crystal	space group	method	result
La6RhCl11	C2/m, no. 12	r2SCAN+rVV10	electron occupation of the 5d subshell per lanthanum atom 1.7; lanthanum 5d band centre (filled states only, valence band top at zero) -3.53 eV; electron occupation of the 4f subshell per lanthanum atom 0.2; lanthanum 4f band centre (filled states only, valence band top at zero) -3.53 eV; electron occupation of the 4d subshell per rhodium atom 8.1; rhodium 4d band centre (filled states only, valence band top at zero) -2.68 eV
Ni2ScAsO6	R3	r2SCAN+U	electron occupation of the 4p subshell per arsenic atom 1.1; arsenic 4p band centre (filled states only, valence band top at zero) -5.99 eV; electron occupation of the 2p subshell per oxygen atom 5.1; oxygen 2p band centre (filled states only, valence band top at zero) -3.18 eV
TlCuCr4Se8	F-43m, no. 216	DFT-r2SCAN	dNN(Cu–Se) 2.47 Å; dNN(Cr–Se) 2.53 Å; dNN(Tl–Se) 2.62 Å
Cs2ThPu3O12	R-3, no. 148	r2SCAN+U	absolute difference between majority- and minority-spin VBM energies 0.71 eV; onset of opposite-spin states above the bottom of the conduction band 0.56 eV
SrMgSn	Pnma, no. 62	DFT-r2SCAN	solar absorptance of an opaque sample 50 %; light transmittance τv of a 10 nm layer 15 %; width of the energy range where the principal components of Re ε differ in sign 0.00 eV; mean imaginary dielectric constant ε₂ due to interband transitions at wavelengths of 800 to 2500 nm 3.9
FeRuIrAl	F-43m, no. 216	DFT-r2SCAN	elastic stiffness constant C11 393 GPa; elastic stiffness constant C12 172 GPa; elastic stiffness constant C44 154 GPa
K2CuTe2	C2/m, no. 12	r2SCAN+rVV10	average partial charge on potassium by Bader partitioning 0.79 e; average partial charge on copper by Bader partitioning 0.08 e; average partial charge on tellurium by Bader partitioning -0.83 e
KCu3F8	C2/m	DFT-r2SCAN	valence-band separation Ev1 − Ev2 within the VBM spin channel 0.18 eV
FeNi6Cu	P-6m2, no. 187	DFT-r2SCAN	unscreened plasma frequency 6.07 eV; vF,rms 4.97 ×10⁵ m/s; ρλ 8.91 ×10⁻¹⁶ Ω m²; minimum plasma frequency 5.88 eV; highest plasma frequency ωp in any direction 6.16 eV; resistivity × MFP along the best axis 8.32 ×10⁻¹⁶ Ω m²
MgPt2RhO6	Cmmm, no. 65	DFT-r2SCAN	average volume per atom 11.1 Å³/atom
Na2PdIn2O6	C2/m, no. 12	r2SCAN shifted to the HSE06 gap	direct-transition absorption onset at α = 1 × 10⁴ cm⁻¹ 3.81 eV; calculated onset energy in excess of the band gap Eg 0.23 eV; direct-transition absorption onset at α = 10 × 10⁴ cm⁻¹ 4.06 eV; direct absorption coefficient at 589 nm 0.00 per μm; maximum theoretical PV efficiency for a 0.5-micrometer-thick absorber (direct absorption only) 0.3 %
La3Pt4Zn4	Immm, no. 71	DFT-r2SCAN	imaginary part of the dielectric constant due to interband transitions at 3 eV 13; imaginary part of the dielectric constant due to interband transitions at 5 eV 6.0